r²SCAN run on Zr6CN2 (P-31m, trigonal) (remark: the magnetic order is undecided) finished: largest atomic moment = 0.10 μB, magnetisation = 0.16 T, size of the spin polarisation at Fermi level = 8 %
r²SCAN run on manganese gallium nitride (Pm-3m, cubic) finished: largest atomic moment = 3.15 μB, magnetisation = 0.64 T, size of the spin polarisation at Fermi level = 14 %, lead of parallel spins over the best other order = -109 meV per magnetic atom [experiment: ordered moment 2.34 μB (cubic, for Mn, 4.2 K)]
r²SCAN+U run on ZnNi7Ge12O32 (Cm) (remark: the magnetic order is undecided) finished: largest atomic moment = 1.69 μB, magnetisation = 0.04 T, lead of parallel spins over the best other order = -2 meV per magnetic atom
r²SCAN run on L21 Rh2MnSn finished: largest atomic moment = 4.02 μB, magnetisation = 0.96 T, size of the spin polarisation at Fermi level = 66 %, lead of parallel spins over the best other order = 133 meV per magnetic atom [experiment: saturation moment per atom 0.775 μB (L2_1)]
r²SCANh run on ZnMnSi2O6 (C2/c, monoclinic) finished: largest atomic moment = 4.22 μB, magnetisation = 0.00 T, lead of parallel spins over the best other order = -1 meV per magnetic atom
r²SCAN run on Y6ZnBi2 (P-62m, hexagonal) finished: largest atomic moment = 0.51 μB, magnetisation = 0.27 T, size of the spin polarisation at Fermi level = 49 %, lead of parallel spins over the best other order = 26 meV per magnetic atom
r²SCAN run on Co10GeB3 (Fm-3m, cubic) finished: largest atomic moment = 1.65 μB, magnetisation = 0.99 T, size of the spin polarisation at Fermi level = 73 %, lead of parallel spins over the best other order = 54 meV per magnetic atom
r²SCAN run on KBa7W8O32 (I-4) (remark: the magnetic order is undecided) finished: largest atomic moment = 0.05 μB, magnetisation = 0.01 T, size of the spin polarisation at Fermi level = 79 %, lead of parallel spins over the best other order = 1 meV per magnetic atom
r²SCAN+U+rVV10 run on B-site ordered inverse spinel diiron nickel tetraoxide (P4_122, tetragonal) finished: largest atomic moment = 3.94 μB, magnetisation = 0.32 T, lead of parallel spins over the best other order = -213 meV per magnetic atom [experiment: NiFe2O4 (Fd-3m): ordered moment 4.73 μB (for Fe, octahedral site, neutron diffraction); NiFe2O4 (trevorite, Fd-3m): saturation magnetisation 0.339 T]
r²SCAN+U run on AlW3O8 (P-1, triclinic) finished: largest atomic moment = 0.77 μB, magnetisation = 0.00 T, lead of parallel spins over the best other order = -74 meV per magnetic atom
r²SCAN run on Ca5Zn3 (I4/mcm, tetragonal) finished: largest atomic moment = 0.19 μB, magnetisation = 0.02 T, size of the spin polarisation at Fermi level = 5 %, lead of parallel spins over the best other order = 10 meV per magnetic atom
r²SCAN+rVV10 run on ScZr2Si2 (P4/mbm, tetragonal) (remark: the magnetic order is undecided) finished: largest atomic moment = 0.18 μB, magnetisation = 0.10 T, size of the spin polarisation at Fermi level = 12 %